Relaxed structures from a DFT study of As on P's site at the P core of the 90° Shockley partial in InP (F-43m)

They can include metastable forms and reference structures, such as a clean host or a free molecule. Learned potentials proposed many of the starting structures, and made any amorphous part.

The defect in the dipole's cell (AsIn288P287, charge -3, net moment 1 μB), relaxed in r2SCAN:
576
Lattice="20.4103 -20.5032 0.021 22.9027 20.5032 -0.0398 0 0 16.707" pbc="T T T"
P 11.415 -10.707 0.017
P 18.663 -10.704 0.006
In 21.078 -9.842 0.004
P 21.132 -7.281 0.006
P 28.291 -7.278 0.001
In 8.96 -6.375 0.015
In 23.543 -6.41 0.003
In 30.695 -6.448 0.013
P 23.676 -3.854 0.004
P 30.755 -3.916 0.015
P 37.685 -3.911 0.038
P 8.863 -3.817 0.016
In 3.974 -2.979 0.004
In 18.934 -3.002 0
In 26.085 -2.973 -0.003
P 19.355 -0.467 -0.006
P 26.414 -0.427 0
In 37.077 0.287 0.003
In 8.196 0.406 0.034
P 22.064 2.979 -0.006
P 29.299 2.982 0.009
In 17.38 3.892 -0.003
In 24.485 3.853 -0.002
P 17.446 6.433 0.001
P 24.599 6.413 -0.006
P 31.852 6.364 0.03
In 34.297 7.192 -0.014
In 19.836 7.277 -0.008
In 27.021 7.267 0.001
P 19.848 9.824 -0.007
P 27.055 9.83 -0.01
In 15.049 10.626 0.025
In 22.241 10.692 -0.016
In 29.476 10.682 0.001
P 22.192 13.245 -0.025
P 29.447 13.247 -0.019
In 17.382 14.059 0.004
In 24.592 14.104 -0.028
In 19.618 17.518 -0.03
In 33.121 -2.991 0.124
P 3.556 -0.44 0.066
In 31.796 3.776 0.078
P 15.014 13.158 0.071
In 14.545 0.589 0.201
P 33.601 -0.536 0.255
In 12.056 0.595 1.468
P 12.76 -3.731 1.931
In 12.678 -6.313 2.029
P 29.938 -0.482 2.043
In 40.857 0.415 1.999
P 11.422 3.038 2.017
In 6.755 3.901 2.033
In 13.785 3.942 2.048
In 9.069 7.294 2.03
P 20.858 16.639 2.042
In 23.235 17.51 2.042
P 22.873 20.055 2.032
P 17.602 -17.53 2.078
In 20.005 -16.668 2.089
P 19.903 -14.108 2.09
P 27.087 -14.055 2.068
In 15.009 -13.302 2.099
In 22.307 -13.251 2.092
P 15.032 -10.711 2.093
P 22.283 -10.693 2.09
P 29.459 -10.671 2.075
In 31.874 -9.876 2.083
In 10.22 -9.785 2.108
In 17.456 -9.844 2.096
In 24.683 -9.824 2.091
P 17.517 -7.274 2.102
P 24.721 -7.271 2.09
P 31.866 -7.347 2.083
P 10.238 -7.191 2.1
In 19.943 -6.419 2.097
In 27.125 -6.418 2.086
P 20.092 -3.859 2.107
P 27.217 -3.868 2.083
P 5.237 -3.813 2.103
In 22.518 -2.981 2.096
In 29.617 -3.017 2.078
In 7.658 -2.915 2.141
In 15.286 -2.941 2.062
In 36.539 -2.935 2.126
P 15.904 -0.452 2.12
P 35.996 -0.48 2.139
P 22.864 -0.435 2.105
In 4.8 0.433 2.13
In 18.278 0.41 2.112
In 25.281 0.456 2.09
P 4.394 2.979 2.072
P 18.505 2.967 2.084
P 25.672 2.998 2.095
In 35.53 3.639 2.087
In 20.898 3.842 2.089
In 28.13 3.845 2.109
P 35.499 6.272 2.071
P 21.007 6.4 2.082
P 28.226 6.413 2.096
P 13.84 6.474 2.079
In 30.673 7.235 2.128
In 16.249 7.257 2.089
In 23.408 7.275 2.082
P 16.255 9.795 2.103
P 23.442 9.835 2.075
P 30.704 9.823 2.091
In 18.642 10.661 2.082
In 25.85 10.701 2.076
P 18.6 13.204 2.078
P 25.82 13.262 2.065
In 20.977 14.091 2.063
In 28.234 14.13 2.07
In 34.233 -6.437 2.166
P 33.012 2.839 2.17
P 34.188 -3.909 2.256
P 7.255 -0.375 2.253
In 32.4 0.287 2.306
P 12.319 -0.425 3.857
In 37.403 0.398 3.987
P 30.663 -4.054 4.144
In 11.651 -2.891 4.089
P 39.827 -0.442 4.149
In 1.149 0.432 4.144
In 28.837 0.42 4.104
P 14.917 2.967 4.122
P 7.875 3.11 4.146
In 39.292 3.838 4.135
In 10.265 3.946 4.116
P 10.26 6.487 4.121
P 22.188 13.231 4.149
In 24.584 14.098 4.15
P 24.459 16.651 4.135
In 19.68 17.513 4.14
P 21.223 -17.52 4.179
In 23.621 -16.663 4.183
P 16.289 -14.1 4.181
P 23.508 -14.106 4.18
In 18.701 -13.249 4.181
In 25.902 -13.246 4.173
P 11.421 -10.696 4.192
P 18.684 -10.687 4.18
P 25.862 -10.695 4.176
In 28.261 -9.86 4.168
In 13.834 -9.787 4.171
In 21.096 -9.832 4.18
P 21.148 -7.275 4.181
P 28.262 -7.322 4.174
P 13.864 -7.197 4.153
In 30.678 -6.567 4.171
In 16.314 -6.379 4.187
In 23.555 -6.402 4.178
In 9.039 -6.244 4.19
P 37.742 -3.906 4.165
P 16.432 -3.814 4.198
P 23.693 -3.848 4.181
P 9.076 -3.635 4.199
In 3.953 -2.985 4.18
In 18.901 -2.98 4.192
In 26.104 -2.979 4.174
P 3.56 -0.442 4.172
P 26.43 -0.433 4.178
In 14.715 0.393 4.196
In 21.75 0.433 4.224
P 36.895 2.947 4.159
P 22.07 2.982 4.181
P 29.346 2.951 4.193
In 17.309 3.817 4.163
In 24.487 3.864 4.18
P 31.88 6.317 4.217
P 17.412 6.372 4.171
P 24.608 6.427 4.173
In 19.806 7.242 4.167
In 34.308 7.209 4.152
In 12.658 7.3 4.167
In 27.028 7.294 4.175
P 12.649 9.835 4.17
P 19.837 9.794 4.163
P 27.079 9.863 4.164
In 15.055 10.644 4.182
In 22.228 10.677 4.161
In 29.504 10.739 4.166
P 15.034 13.178 4.199
P 29.515 13.321 4.153
In 17.409 14.061 4.165
P 19.329 -0.445 4.258
In 31.872 3.708 4.27
In 32.974 -3.097 4.355
In 8.37 0.593 4.382
P 32.302 -0.615 4.955
In 10.851 0.591 5.655
P 30.276 -0.611 5.958
P 36.3 -0.476 6.089
In 29.643 -3.096 6.225
In 36.559 -3.025 6.229
In 40.966 0.449 6.22
P 11.43 3.041 6.18
In 13.82 3.862 6.225
In 28.134 3.854 6.249
P 13.834 6.417 6.24
P 35.561 6.396 6.25
In 9.07 7.29 6.223
In 18.644 10.643 6.249
In 25.844 10.693 6.248
P 18.616 13.185 6.236
P 25.81 13.251 6.239
In 20.991 14.085 6.242
In 28.223 14.113 6.234
P 20.884 16.635 6.227
In 23.26 17.518 6.234
P 22.969 20.073 6.238
P 17.624 -17.511 6.275
In 20.029 -16.656 6.277
P 19.915 -14.096 6.274
P 27.085 -14.059 6.277
In 15.073 -13.235 6.268
In 22.319 -13.245 6.272
P 15.059 -10.662 6.258
P 22.291 -10.685 6.271
P 29.46 -10.668 6.262
In 31.867 -9.853 6.284
In 10.221 -9.777 6.275
In 17.484 -9.822 6.268
In 24.69 -9.817 6.262
P 17.539 -7.26 6.262
P 24.73 -7.264 6.268
P 31.864 -7.317 6.288
P 10.237 -7.185 6.277
In 34.265 -6.504 6.312
In 19.965 -6.409 6.27
In 27.137 -6.425 6.266
In 12.677 -6.31 6.265
P 20.118 -3.854 6.267
P 27.234 -3.874 6.266
P 5.215 -3.839 6.262
P 12.745 -3.724 6.272
In 22.546 -2.978 6.277
In 7.625 -2.921 6.265
In 15.25 -2.923 6.308
P 7.006 -0.432 6.314
P 22.951 -0.438 6.288
In 4.637 0.429 6.298
In 18.101 0.423 6.328
In 25.368 0.457 6.293
P 4.38 2.987 6.262
P 18.473 2.967 6.261
P 25.685 3.007 6.267
In 20.877 3.838 6.259
In 35.674 3.824 6.256
In 6.753 3.894 6.261
P 20.996 6.396 6.257
P 28.23 6.421 6.26
In 16.233 7.241 6.254
In 23.397 7.273 6.254
In 30.671 7.26 6.269
P 16.251 9.784 6.259
P 23.435 9.831 6.25
P 30.702 9.84 6.254
P 34.23 -3.969 6.37
P 15.643 -0.384 6.426
P 33.25 2.913 6.364
In 33.965 0.416 6.61
P 10.579 -0.438 8.029
In 29.214 0.427 8.244
In 37.421 0.386 8.168
In 28.29 -9.798 8.347
P 13.902 -7.236 8.33
P 37.743 -3.949 8.3
In 11.277 -2.907 8.263
P 39.819 -0.455 8.298
P 26.686 -0.422 8.29
P 36.893 2.926 8.345
P 7.931 2.985 8.327
P 22.061 2.988 8.349
P 29.405 2.985 8.304
P 14.996 3.102 8.337
In 39.297 3.841 8.334
In 10.29 3.9 8.279
In 24.479 3.867 8.344
P 10.254 6.447 8.305
P 17.44 6.438 8.348
P 24.594 6.425 8.345
In 34.315 7.242 8.338
In 12.655 7.263 8.327
In 19.832 7.278 8.347
In 27.016 7.275 8.343
P 12.648 9.803 8.342
P 19.849 9.823 8.344
P 27.052 9.837 8.34
In 15.058 10.605 8.35
In 22.242 10.691 8.342
In 29.473 10.693 8.341
P 22.2 13.243 8.336
P 29.445 13.255 8.331
In 17.419 14.017 8.319
In 24.599 14.105 8.333
P 24.485 16.658 8.326
In 19.676 17.49 8.311
P 21.226 -17.516 8.375
In 23.618 -16.651 8.373
P 16.286 -14.095 8.365
P 23.518 -14.091 8.364
In 18.701 -13.243 8.365
In 25.9 -13.189 8.351
P 11.422 -10.671 8.371
P 18.686 -10.678 8.362
P 25.885 -10.641 8.354
In 13.848 -9.809 8.354
In 21.101 -9.822 8.361
P 21.158 -7.261 8.362
P 28.326 -7.247 8.357
In 8.959 -6.37 8.369
In 16.342 -6.403 8.355
In 23.571 -6.39 8.361
In 30.733 -6.404 8.373
P 8.86 -3.814 8.371
P 16.492 -3.849 8.351
P 23.733 -3.831 8.361
P 30.814 -3.844 8.361
In 3.987 -2.978 8.367
In 18.939 -2.993 8.36
In 26.155 -2.949 8.359
P 19.36 -0.458 8.355
P 3.592 -0.437 8.44
In 1.179 0.437 8.396
In 8.19 0.408 8.39
In 21.767 0.437 8.351
In 31.895 3.786 8.384
In 17.372 3.898 8.351
P 31.885 6.373 8.351
P 15.04 13.138 8.367
In 33.244 -3.095 8.539
In 14.535 0.591 8.557
P 34.035 -0.634 9.032
In 12.05 0.595 9.823
P 36.047 -0.67 10.031
P 12.759 -3.726 10.285
P 27.086 -14.051 10.426
P 15.042 -10.694 10.449
P 22.298 -10.679 10.447
P 29.451 -10.666 10.435
In 31.858 -9.868 10.448
In 24.699 -9.805 10.448
P 24.752 -7.25 10.447
In 27.157 -6.386 10.447
In 12.679 -6.307 10.386
P 27.297 -3.831 10.447
In 36.556 -3.175 10.399
In 22.548 -2.968 10.442
In 15.284 -2.937 10.417
P 22.959 -0.427 10.423
P 30.172 -0.444 10.436
In 25.417 0.442 10.369
In 40.881 0.435 10.421
P 4.397 2.982 10.436
P 11.419 3.038 10.37
P 18.502 2.976 10.437
P 25.697 2.997 10.411
In 35.539 3.703 10.421
In 28.153 3.831 10.404
In 6.757 3.905 10.392
In 13.782 3.94 10.402
In 20.895 3.853 10.442
P 35.512 6.313 10.418
P 21.003 6.409 10.439
P 28.236 6.404 10.417
P 13.84 6.472 10.432
In 9.067 7.297 10.388
In 16.248 7.255 10.44
In 23.405 7.28 10.438
In 30.67 7.258 10.438
P 16.253 9.793 10.446
P 23.44 9.838 10.434
P 30.703 9.839 10.427
In 18.643 10.652 10.434
In 25.85 10.699 10.432
P 18.602 13.195 10.425
P 25.82 13.26 10.427
In 20.98 14.083 10.423
In 28.235 14.127 10.429
P 20.862 16.633 10.409
In 23.241 17.509 10.407
P 22.882 20.057 10.411
P 17.617 -17.518 10.463
In 20.022 -16.654 10.464
P 19.911 -14.096 10.455
In 15.026 -13.28 10.454
In 22.317 -13.239 10.452
In 10.221 -9.773 10.467
In 17.467 -9.833 10.452
P 17.528 -7.264 10.457
P 31.849 -7.334 10.459
P 10.239 -7.182 10.456
In 34.268 -6.604 10.503
In 19.957 -6.409 10.451
P 5.239 -3.816 10.468
P 20.117 -3.848 10.456
In 29.712 -2.979 10.471
In 7.659 -2.916 10.501
P 15.9 -0.449 10.473
In 4.811 0.437 10.51
In 18.271 0.42 10.465
P 33.024 2.954 10.526
P 34.235 -4.101 10.607
P 7.262 -0.375 10.616
In 32.591 0.428 10.835
P 12.319 -0.424 12.212
In 11.651 -2.891 12.446
P 39.598 -0.456 12.414
In 37.066 0.324 12.373
P 21.229 -17.52 12.548
In 23.625 -16.655 12.546
P 16.252 -14.142 12.539
P 23.513 -14.098 12.539
In 18.67 -13.273 12.541
In 25.906 -13.229 12.531
P 11.423 -10.696 12.547
P 18.673 -10.706 12.535
P 25.877 -10.674 12.533
In 13.833 -9.789 12.531
In 21.087 -9.841 12.535
In 28.275 -9.818 12.528
P 21.152 -7.28 12.532
P 28.301 -7.271 12.537
P 13.866 -7.198 12.507
In 16.315 -6.38 12.54
In 23.561 -6.398 12.531
In 9.039 -6.246 12.549
P 37.721 -3.939 12.524
P 16.436 -3.814 12.547
P 23.716 -3.843 12.526
In 3.946 -2.989 12.544
In 18.905 -2.977 12.534
In 26.132 -2.966 12.529
P 3.546 -0.446 12.539
P 26.493 -0.422 12.497
In 1.131 0.428 12.534
In 21.779 0.43 12.528
In 28.918 0.456 12.479
P 36.798 2.89 12.499
P 14.92 2.968 12.475
P 22.082 2.981 12.519
P 29.316 2.997 12.521
P 7.877 3.106 12.501
In 17.31 3.825 12.518
In 39.228 3.786 12.5
In 10.266 3.942 12.471
In 24.504 3.853 12.51
P 17.41 6.381 12.53
P 24.616 6.417 12.515
P 31.854 6.401 12.546
P 10.258 6.482 12.474
In 19.804 7.25 12.528
In 34.305 7.208 12.519
In 12.655 7.291 12.52
In 27.04 7.277 12.512
P 12.646 9.824 12.52
P 19.829 9.804 12.528
P 27.083 9.849 12.512
In 15.063 10.599 12.548
In 22.224 10.678 12.522
In 29.506 10.731 12.518
P 22.178 13.233 12.517
P 29.517 13.314 12.509
In 17.404 14.028 12.517
In 24.577 14.095 12.511
P 24.449 16.649 12.504
In 19.644 17.514 12.484
In 30.709 -6.446 12.553
P 30.772 -3.905 12.568
P 9.078 -3.638 12.557
P 19.35 -0.443 12.59
In 14.714 0.395 12.55
In 31.794 3.828 12.61
P 15.04 13.121 12.579
In 33.173 -3.099 12.703
In 8.376 0.592 12.743
As 33.789 -0.573 12.952
In 10.855 0.591 14.013
P 36.077 -0.605 14.484
P 11.434 3.041 14.534
P 17.579 -17.542 14.623
In 19.99 -16.68 14.627
P 19.892 -14.117 14.628
P 27.082 -14.063 14.63
In 14.999 -13.31 14.625
In 22.299 -13.256 14.626
P 15.03 -10.719 14.61
P 22.282 -10.694 14.624
P 29.45 -10.678 14.614
In 17.454 -9.855 14.62
In 31.854 -9.866 14.629
In 10.223 -9.786 14.635
In 24.682 -9.816 14.615
P 17.524 -7.287 14.612
P 24.728 -7.262 14.621
P 31.847 -7.338 14.639
P 10.238 -7.192 14.632
In 19.949 -6.425 14.617
In 27.132 -6.4 14.622
In 12.677 -6.314 14.619
P 20.105 -3.868 14.61
P 5.216 -3.847 14.617
P 27.246 -3.85 14.626
P 12.749 -3.727 14.625
In 36.537 -3.09 14.622
In 22.532 -2.989 14.61
In 29.651 -2.987 14.647
In 7.624 -2.925 14.62
P 22.925 -0.448 14.611
P 29.953 -0.448 14.602
In 40.763 0.396 14.552
In 25.334 0.453 14.589
P 4.385 2.983 14.617
P 18.482 2.966 14.61
P 25.673 3 14.611
In 35.464 3.63 14.618
In 20.89 3.831 14.605
In 6.755 3.891 14.615
In 13.824 3.86 14.579
In 28.118 3.856 14.618
P 35.49 6.264 14.598
P 13.837 6.414 14.592
P 21.002 6.392 14.609
P 28.224 6.422 14.614
In 16.235 7.242 14.621
In 9.065 7.283 14.574
In 23.408 7.261 14.605
In 30.661 7.266 14.642
P 16.248 9.784 14.642
P 23.438 9.821 14.604
P 30.699 9.844 14.614
In 18.634 10.66 14.617
In 25.849 10.68 14.6
P 18.587 13.206 14.621
P 25.811 13.24 14.592
In 20.964 14.099 14.601
In 28.224 14.103 14.59
P 20.836 16.651 14.587
In 23.217 17.524 14.586
P 22.833 20.07 14.567
In 34.254 -6.559 14.693
In 15.254 -2.923 14.658
P 7.007 -0.436 14.669
In 4.639 0.425 14.654
In 18.115 0.421 14.666
P 32.951 2.876 14.689
P 34.22 -4.062 14.783
P 15.654 -0.385 14.775
In 32.386 0.308 14.944
P 10.584 -0.441 16.384
In 11.28 -2.911 16.616
In 10.293 3.899 16.632
P 21.215 -17.528 16.712
In 23.606 -16.662 16.718
P 16.248 -14.138 16.714
P 23.507 -14.103 16.712
In 18.664 -13.272 16.715
In 25.888 -13.204 16.703
P 25.868 -10.658 16.705
In 13.836 -9.832 16.703
In 28.272 -9.821 16.7
P 13.896 -7.254 16.681
In 16.335 -6.416 16.704
P 16.487 -3.859 16.702
P 39.622 -0.453 16.653
In 1.127 0.42 16.703
In 21.76 0.43 16.689
In 28.833 0.446 16.679
P 36.802 2.877 16.682
P 7.935 2.983 16.679
P 15.002 3.102 16.692
In 39.213 3.787 16.67
P 10.255 6.445 16.655
In 12.657 7.258 16.677
P 12.65 9.795 16.683
P 24.471 16.658 16.663
